Computed values

Compound, Symmetry, Case, Theory, Result, experiment
Ti-Nb-Rh-Al compound TiNb3Rh6Al2, "P-3m1, no. 164", -, DFT (PBE), density of states within about 0.4 eV of the Fermi level 0.812 states/eV per atom, -
Mo1 S1 Se7 W3, "P3m1, no. 156", (0001) in-plane biaxial strain of +2%, GFN1-xTB (tight binding), "hole mass (harmonic mean over directions) 0.713 m_e; energy relative to the unstrained cell 8.712 meV/atom; mean in-plane stress, positive in tension 3.608 GPa", -
HfCoNi2Si4, Pm, at 20 GPa, WC, density of states within about 0.2 eV of the Fermi level 0.404 states/eV per atom, -
strontium titanium lead oxide Sr2TiPbO6, "P4/mmm, no. 123", -, DFT (PBE), calculated band gap 1.35 eV, -
LiNbO3-type manganese titanate, -, -, TPSS, net moment 0.00 μB per atom, -
Ti5Nb5Ge6, Amm2, +1.2% uniaxial strain along [100], DFT (PBEsol), volume 16.5 Å³ per atom, -
potassium tantalum niobium oxide K2TaNbO6, "R3m, no. 160", (0001) in-plane biaxial strain of -1.5%, PET-OMat-S (machine-learned potential), "energy relative to the unstrained cell 5.340 meV/atom; mean in-plane stress, positive in tension -4.380 GPa", -
15R-zinc sulfide, -, at a pressure of 9 GPa, HSE06 hybrid DFT, calculated band gap 3.95 eV, ZnS (phase not stated) at ambient pressure: band gap 3.6 eV (300 K)
lanthanum nickel bismuth silicide LaNi2BiSi, "I4mm, no. 107", -, DFT (PBE), density 8.369 g/cm³; mean distance to the nearest neighbour 2.542 Å; lattice constant a 4.297 Å; lattice constant c 10.60 Å; mean distance from the Bi site to its 5 nearest neighbours 2.695 Å, -
GaN (gallium nitride), "P63/mmc, no. 194", -, GLLB-SC, calculated band gap 3.06 eV, "GaN (2H, P63mc): band gap 3.39 eV (300 K)"
Pt-Ni compound PtNi3, "C2/m, no. 12", "ε_[001] = +1%, uniaxial", DFT (PBE), longest distance from Ni to its first shell of neighbours 2.627 Å; mean transverse strain -0.299 %, -
Mg3 S1 Se1 Te1, "P3m1, no. 156", "+1% strain along the [11-20] axis, no transverse cell relaxation", DFT (PBE), "hole mass (harmonic mean over directions) 0.482 m_e; energy relative to the unstrained cell 0.567 meV/atom; uniaxial stress, positive in tension 0.671 GPa", -